DFT results

With PBEsol, we obtain for the B2 caesium chloride(110) surface (film thickness 17.2 Å) a mean distance to the nearest neighbour of 3.483 Å, a distance between the film's outermost nuclei of 14.27 Å and a shortest distance between two atoms of 3.464 Å.